Calculated properties

| crystal | system | method | remark | Bader charge of Xe [e] | largest displacement of an atom of the glass [Å] | strain energy of the glass [eV] |
|---|---|---|---|---|---|---|
| hydrogenated amorphous silicon carbonitride (SiCN:H) with 39% H (modelled as Si36N22C28H54) | one Xe atom, at one cell's bottleneck, centred 0.98 Å from the nearest atom of the undisturbed glass, closest contact Xe to H 2.59 Å, at the transition state | r2SCAN+rVV10 | the glass is a bond-switching model | 0.03 | 2.01 | 0.90 |